ZrTi4Cu (P4/mmm) by r²SCAN -> absolute value of eQV_zz/h at the copper nucleus 23.0 MHz, highest nuclear quadrupole resonance frequency of copper 11.5 MHz
La₂Pd₆GaSi (Pmmn, No. 59) by r²SCAN -> absolute value of eQV_zz/h at the gallium nucleus 33.8 MHz, highest nuclear quadrupole resonance frequency of gallium 17.0 MHz, zz component of the Si electric-field-gradient tensor in its principal axis system -2.24 ×10²¹ V/m², η of the EFG at Si 0.27
K₂NiRhF₆ (I4/mmm, No. 139) by r2SCAN+U -> absolute value of eQV_zz/h at the nickel nucleus 18.2 MHz, highest nuclear quadrupole resonance frequency of nickel 9.11 MHz, zz component of the Rh electric-field-gradient tensor in its principal axis system -16.2 ×10²¹ V/m², η of the EFG at Rh 0.00
CaAuIn (P6̄m2, No. 187) by r²SCAN -> absolute value of eQV_zz/h at the indium nucleus 359 MHz, highest nuclear quadrupole resonance frequency of indium 59.8 MHz
RbTlThBr₆ (P3̄1c, No. 163) by r2SCAN+rVV10 -> absolute value of eQV_zz/h at the bromine nucleus 62.6 MHz, highest nuclear quadrupole resonance frequency of bromine 33.0 MHz
Mg₃IrPd₂In₃ (P6̄2m, No. 189) by r²SCAN -> absolute value of eQV_zz/h at the indium nucleus 233 MHz, highest nuclear quadrupole resonance frequency of indium 38.5 MHz
Ti2Mo2C3 (C2/m) by r²SCAN -> absolute value of eQV_zz/h at the molybdenum nucleus 1.11 MHz, highest nuclear quadrupole resonance frequency of molybdenum 0.322 MHz
KAuZrS₃ (P2₁/m, No. 11) by r²SCAN -> absolute value of eQV_zz/h at the zirconium nucleus 19.0 MHz, highest nuclear quadrupole resonance frequency of zirconium 5.12 MHz
zinc indium telluride (P4̄2m, No. 111) by r2SCAN+rVV10 -> absolute value of eQV_zz/h at the indium nucleus 27.2 MHz, highest nuclear quadrupole resonance frequency of indium 4.49 MHz, zz component of the Te electric-field-gradient tensor in its principal axis system -26.8 ×10²¹ V/m², η of the EFG at Te 0.40
NiPtCl₆ (P3̄1c, No. 163) by r2SCAN+U+rVV10 -> absolute value of eQV_zz/h at the chlorine nucleus 48.4 MHz, highest nuclear quadrupole resonance frequency of chlorine 25.6 MHz
LiCaPaF8 (I-4) by r²SCAN -> absolute value of eQV_zz/h at the calcium nucleus 0.655 MHz, highest nuclear quadrupole resonance frequency of calcium 0.140 MHz, zz component of the Pa electric-field-gradient tensor in its principal axis system -49.5 ×10²¹ V/m², η of the EFG at Pa 0.00
CsCuZrTeSe2 (Cmcm) by r2SCAN+rVV10 -> absolute value of eQV_zz/h at the copper nucleus 3.43 MHz, highest nuclear quadrupole resonance frequency of copper 1.71 MHz, zz component of the Zr electric-field-gradient tensor in its principal axis system 3.08 ×10²¹ V/m², η of the EFG at Zr 0.12, absolute value of eQV_zz/h at the zirconium nucleus 13.1 MHz, highest nuclear quadrupole resonance frequency of zirconium 3.92 MHz
Zn₂InTeO₆ (C2/c, No. 15) by r²SCAN -> absolute value of eQV_zz/h at the indium nucleus 147 MHz, highest nuclear quadrupole resonance frequency of indium 24.5 MHz, zz component of the Te electric-field-gradient tensor in its principal axis system 2.74 ×10²¹ V/m², η of the EFG at Te 0.58
Ba₂GaGeTe₅ (Cmc2₁, No. 36) by r2SCAN+rVV10 -> absolute value of eQV_zz/h at the germanium nucleus 29.7 MHz, highest nuclear quadrupole resonance frequency of germanium 4.95 MHz
CsBaAs (Pnma, No. 62) by r2SCAN+rVV10 -> absolute value of eQV_zz/h at the barium nucleus 41.0 MHz, highest nuclear quadrupole resonance frequency of barium 21.0 MHz, zz component of the As electric-field-gradient tensor in its principal axis system 1.99 ×10²¹ V/m², η of the EFG at As 0.18, absolute value of eQV_zz/h at the arsenic nucleus 15.0 MHz, highest nuclear quadrupole resonance frequency of arsenic 7.53 MHz
Sr2YCu2GaO7 (Ima2) by r²SCAN -> absolute value of eQV_zz/h at the gallium nucleus 38.6 MHz, highest nuclear quadrupole resonance frequency of gallium 19.4 MHz